First-principles data

According to optB88-vdW, Al3 As5 Sb2 (space group I-4m2) (external pressure of 3 GPa) has a mean density of states in a window of roughly ±0.2 eV centred on EF of 0.172 states/eV per atom.
At the PBEsol level, indium phosphide (space group I4/m) shows a lowest optical-branch frequency at the BZ center (negative for an imaginary mode) of 41.15 cm-1.
According to r2SCAN, Bi1 Ca1 La1 Te1 (space group R3m) has a density of 6.087 g/cm³, an avg. NN distance rNN of 3.252 Å, an a-axis lattice constant of 4.654 Å, a c of 22.50 Å and an average Bi-site bond length (6 nearest neighbors) of 3.240 Å.
According to PBEsol, Al1 As2 Ga2 P1 (space group I-4m2) (remark: doubtful) has an average high-frequency dielectric constant of 11.37, an average κL at 300 K of 35.96 W m⁻¹ K⁻¹, a phonon thermal conductivity κph in the plane normal to c at 300 K of 39.74 W m⁻¹ K⁻¹, an isotropic average of the lattice thermal conductivity tensor at 300 K in the absence of isotopic disorder of 36.76 W m⁻¹ K⁻¹ and a long-wavelength refractive index n∞ averaged over polarisation directions of 3.372.